Q: What does HSE06 give for Fe substituting for Mn (site 1 of 3) in MnGa (space group R-3m) (1 in 13) (remark: doubtful: it includes the strain energy of another functional's geometry)?
A: The ΔE<sub>sub</sub> is -1.52 eV.

Task: estimate the SevenNet-l3i5 (machine-learned potential) result for F<sub>O</sub> (site 2 of 2) in AuLa<sub>2</sub>LiO<sub>2</sub>Te<sub>2</sub> (space group P-4m2) (1 of 8 replaced).
Answer: ΔE<sub>sub</sub> -0.44 eV

Q: What does HSE06 give for Cd<sub>Lu</sub> in fergusonite lutetium orthoniobate (1 of 4 replaced) (remark: doubtful: the cell isn't fully relaxed)?
A: The ΔE<sub>sub</sub> is 9.63 eV.

Task: estimate the r2SCAN+D3(BJ) result for Cu<sub>Si</sub> in CdI2-type silicon(IV) sulfide (space group P-3m1) (1 of 9 replaced).
Answer: ΔE<sub>sub</sub> 2.47 eV

Task: estimate the PBEsol result for Zn<sub>Pt</sub> (site 2 of 4) in Pt<sub>9</sub>NbZr<sub>2</sub> (space group P4/mmm) (1 of 18 replaced).
Answer: ΔE<sub>sub</sub> 1.73 eV

Q: What does PET-MAD-S 1.6 (machine-learned potential) give for S<sub>Te</sub> (3-fold site) in In<sub>3</sub>Te<sub>4</sub> (space group R-3m) (1 of 16 replaced) (remark: doubtful: it includes the strain energy of another functional's geometry)?
A: The ΔE<sub>sub</sub> is -0.40 eV.

Q: What does PBEsol give for Bi<sub>Ta</sub> (site 1 of 2) in Ta<sub>4</sub>SrO<sub>11</sub> (space group P6<sub>3</sub>22) (1 of 8 replaced)?
A: The ΔE<sub>sub</sub> is 7.68 eV.

Task: estimate the MACE-MPA-0+D3(BJ) (machine-learned potential) result for Te substituting for Se (site 1 of 7) in ZrSn3SSe7 (space group P1) (1 in 14).
Answer: ΔE<sub>sub</sub> 0.60 eV

Q: What does PBEsol give for Sc substituting for Mg in AlB2-type MgB2 (space group P6/mmm) (1 in 24)?
A: The ΔE<sub>sub</sub> is -2.21 eV.

Q: What does PBEsol give for Ga substituting for Ge in Sr3GeO5 (space group I4/mcm) (1 in 4)?
A: The ΔE<sub>sub</sub> is 1.42 eV.

Q: What does rev-vdW-DF2 give for Te substituting for Se (site 3 of 4) in 4H-NbSe2 (space group P-6m2) (1 in 24)?
A: The ΔE<sub>sub</sub> is 0.73 eV.

Q: What does r2SCAN+SOC give for Hg<sub>Zn</sub> in InZnAuSc (space group F-43m) (1 of 8 replaced) (remark: doubtful: it includes the strain energy of another functional's geometry)?
A: The ΔE<sub>sub</sub> is 0.05 eV.

Task: estimate the HSE06 result for S substituting for Bi in InBi (space group P4/nmm) (1 in 16).
Answer: ΔE<sub>sub</sub> -0.57 eV

Task: estimate the TM result for Se substituting for O (2-fold site) in CuSO3 (space group C2/m) (1 in 18) (remark: doubtful: it includes the strain energy of another functional's geometry).
Answer: ΔE<sub>sub</sub> 2.48 eV

Task: estimate the r2SCAN+rVV10 result for a substitutional vanadium impurity at the Mo site (next to 3 S and 3 Se) in Mo<sub>2</sub>WS<sub>3</sub>Se<sub>3</sub> (space group P3m1) (1 of 8 replaced).
Answer: ΔE<sub>sub</sub> -0.06 eV

Q: What does optPBE-vdW give for S<sub>Se</sub> in Cu<sub>2</sub>Sc<sub>2</sub>Sr<sub>3</sub>O<sub>5</sub>Se<sub>2</sub> (space group I4/mmm) (1 of 4 replaced) (remark: doubtful: it includes the strain energy of another functional's geometry)?
A: The ΔE<sub>sub</sub> is -0.38 eV.